DFT-r2SCAN gives UCs4O5 (I4/m) an energy above the ground-state hull of 81 meV per atom, a cohesive energy Ec of 4.57 eV atom⁻¹, a calculated density of 5.96 g cm⁻³ and a DFT+SOC formation energy of -2.354 eV atom⁻¹. DFT-r2SCAN gives Co3Mn2Ge (Cmmm) a (ρλ)_max (worst transport axis) of 19.7 ×10⁻¹⁶ Ω m² and a current spin polarization of 65 %. DFT-r2SCAN gives CuPd2Ni (P4/mmm) a magnitude of the Pd quadrupole coupling constant of 31.6 MHz, a highest pure quadrupole resonance frequency of palladium of 9.47 MHz, a principal component of the electric field gradient at the copper site of -0.58 ×10²¹ V/m², an EFG asymmetry (Cu) of 0.00, a magnitude of the Cu quadrupole coupling constant of 3.09 MHz and a highest pure quadrupole resonance frequency of copper of 1.54 MHz. DFT-r2SCAN predicts that MoTi2P2 (P4/mbm) has an imaginary part of the dielectric constant due to interband transitions at 0.5 eV of 56, an imaginary part of the dielectric constant due to interband transitions at 0.75 eV of 66, an imaginary part of the dielectric constant due to interband transitions at 1 eV of 44, an imaginary part of the dielectric constant due to interband transitions at 1.25 eV of 40, an imaginary part of the dielectric constant due to interband transitions at 1.5 eV of 30 and an imaginary part of the dielectric constant due to interband transitions at 2 eV of 19. DFT-HSE06 gives Ti3AlS6 (P-1) a calculated bandgap energy of 0.52 eV. DFT-r2SCAN predicts that Ir6Pa2B (Fm-3m) has a per-atom electron population of the occupied Pa(6d) states of 3.2, a centroid of the occupied Pa 6d PDOS (EF = 0) of -4.32 eV, a per-atom electron population of the occupied Pa(5f) states of 1.7, a centroid of the occupied Pa 5f PDOS (EF = 0) of -2.82 eV, a per-atom electron population of the occupied Ir(5d) states of 7.8 and a centroid of the occupied Ir 5d PDOS (EF = 0) of -3.64 eV. DFT-r2SCAN gives RuBaGe2 (P21/m) (remark: elastically unstable) a stiffness coefficient c46 of -3.7 GPa. r2SCAN with spin–orbit coupling predicts that Rb2Ca2SbP (P4mm) has a spin-splitting energy ΔE (VB) of 0.00 meV and a conduction-band spin splitting of 0.00 meV.